{"formula": "triclinic C8H14F2O5", "sg": "P-1, No. 2", "xc": "r2SCAN+rVV10", "slope of Eg versus pressure [meV/GPa]": 67.7, "theoretical dE_g/d ln V [eV]": -0.80, "theoretical volume deformation potential of the minimum direct band gap [eV]": -0.99, "bulk modulus (K) [GPa]": 11.9}
{"formula": "hexagonal Ca3Ir(CN)3", "sg": "P63/m, No. 176", "xc": "r2SCAN", "slope of Eg versus pressure [meV/GPa]": -8.5, "theoretical dE_g/d ln V [eV]": 0.62, "theoretical volume deformation potential of the minimum direct band gap [eV]": 0.16, "bulk modulus (K) [GPa]": 73.0}
{"formula": "SrAl2O4", "sg": "Ama2", "xc": "r2SCAN", "slope of Eg versus pressure [meV/GPa]": 39.3, "theoretical dE_g/d ln V [eV]": -3.55, "theoretical volume deformation potential of the minimum direct band gap [eV]": -3.55, "bulk modulus (K) [GPa]": 90.4}
{"formula": "La2MgO4", "sg": "Cmce", "xc": "r2SCAN", "slope of Eg versus pressure [meV/GPa]": -49.3, "theoretical dE_g/d ln V [eV]": 6.21, "theoretical volume deformation potential of the minimum direct band gap [eV]": 6.21, "bulk modulus (K) [GPa]": 126}
{"formula": "orthorhombic SrSF", "sg": "Cmce, No. 64", "xc": "r2SCAN", "slope of Eg versus pressure [meV/GPa]": -3.7, "theoretical dE_g/d ln V [eV]": 0.23, "theoretical volume deformation potential of the minimum direct band gap [eV]": -0.64, "bulk modulus (K) [GPa]": 60.7}
{"formula": "half-Heusler ScPdSb", "xc": "r2SCAN", "slope of Eg versus pressure [meV/GPa]": 4.0, "theoretical dE_g/d ln V [eV]": -0.44, "theoretical volume deformation potential of the minimum direct band gap [eV]": -2.13, "bulk modulus (K) [GPa]": 109}
{"formula": "SnGe2F8", "sg": "C2/m", "xc": "r2SCAN+rVV10", "slope of Eg versus pressure [meV/GPa]": -61.4, "theoretical dE_g/d ln V [eV]": 1.49, "theoretical volume deformation potential of the minimum direct band gap [eV]": 1.49, "bulk modulus (K) [GPa]": 24.2}
{"formula": "monoclinic CuBeGaSe3", "sg": "Cm, No. 8", "xc": "r2SCAN", "slope of Eg versus pressure [meV/GPa]": 66.5, "theoretical dE_g/d ln V [eV]": -4.82, "theoretical volume deformation potential of the minimum direct band gap [eV]": -4.75, "bulk modulus (K) [GPa]": 72.4}